Computed values

SnMoS4 (Imma, No. 74) / MACE-MPA-0 (machine-learned potential) / V/N: 22 Å³ per atom
MgRu2 (Fd-3m, No. 227) / DFT-PBEsol (remark: without LO-TO splitting) / top zone-centre optical mode: 343 cm⁻¹
C14 Laves phase NbFe2 (P63/mmc, No. 194), -1% biaxial strain in the (0001) plane / DFT-PBE / V/N: 13 Å³ per atom
WCo6 (I4/mmm, No. 139) / PET-OMat-S (machine-learned potential) / VRH shear modulus G: 95.48 GPa / E_VRH: 248.4 GPa / polycrystalline Poisson's ratio ν (Hill average): 0.301 / longitudinal acoustic velocity (polycrystalline average): 5.523 km s⁻¹ / v_t (polycrystal): 2.949 km s⁻¹ / Θ_D (elastic): 433.1 K